ordered Ba₀.₂Ca₀.₈Te [#12], neutral calcium monovacancy (site 2 of 2), 30-atom supercell, referenced to the pure elements; r2SCAN meta-GGA (remark: doubtful); formation energy: 6.01 eV
CeNi₄B [#191], neutral boron monovacancy, 36-atom supercell, referenced to the pure elements; MACE-MPA-0 (machine-learned potential); formation energy: 1.21 eV
Ga3Al3N4P2 [P3m1], neutral Ga-on-P antisite (site 1 of 2), 36-atom cell, from the pure elements; r2SCAN+D3(BJ)-ATM; formation energy: 1.90 eV
MgMn6P4 [P-6m2], neutral Mg-on-P antisite (6-fold site), 33-atom cell, from the pure elements; DFT (PBEsol); formation energy: 4.15 eV